{"compound": "β-ZrF4(100) with one added ZrF4 unit", "system": "ligand transfer F* + HCl → Cl* + HF, which hands Cl to the added Zr atom (originally bonded to 6 F), 1.54 nm² cell", "method": "ωB97M-V//r²SCAN+rVV10", "remark": "not checked against measurements", "initial-state adsorption energy E_ads (negative values indicate binding) [eV]": -0.48, "E_rxn, isolated reactants to isolated products [eV]": 0.39, "reaction energy to the adsorbed products, referenced to the separated reactants, excluding desorption [eV]": -0.67, "ΔE_des of the gaseous product [eV]": 1.06}
{"compound": "GaN", "space_group": "P63mc", "system": "interstitial Li at the threading mixed (a+c) dislocation, Burgers vector 1/3⟨11-23⟩, line along [0001], glide plane (1-100), lowest core structure found, one defect per 10.4 Å of line", "method": "HSE06 on r²SCAN geometries", "remark": "the same calculation in r2SCAN missed its lab check in Si; may not be converged with the cell's size; the clean core glided as it trapped holes", "E_b to the dislocation (E_b > 0 attractive), E_F − E_VBM = 1 eV [eV]": 1.68, "E_b to the dislocation (E_b > 0 attractive), E_F − E_VBM = 2.79 eV [eV]": 3.04}